crystal	space group	theory	volume [Å³/atom]
GaAl2	No. 62	DFT-r2SCAN	16.3
Rb2NdYS4	P2/m	r2SCAN+rVV10	28.0
Sr3In2F12	No. 127	DFT-r2SCAN	13.3
BaZn2In9	No. 191	DFT-r2SCAN	26.9
Zn6O(BO3)3(OH)	No. 161	DFT-r2SCAN	11.9
Cs3CuHg2F9	No. 12	DFT-r2SCAN	17.6
LaMgPd2Zn2	No. 164	DFT-r2SCAN	19.4
Rb2TcBr5F	No. 107	r2SCAN+rVV10	30.1
Sr6PdAu2	No. 58	DFT-r2SCAN	41.0
KCaLaH6	P-6	DFT-r2SCAN	13.9
Ca3Co2O7	No. 36	r2SCAN+U	10.9
RbSrMnO4	No. 19	r2SCAN+U	15.7